orthorhombic Ba2CoCuN2 (Pmmm) / BLYP / net moment: 0.00 μB/atom
trigonal Hf4SnS3Se7 (P3m1) / BEEF-vdW (remark: doubtful: it includes the strain energy of another functional's geometry) / energy of formation: -1.18 eV/atom